rhombohedral NbTaSr3O8 [R3m] by DD-RSH-CAM => calculated energy gap 7.32 eV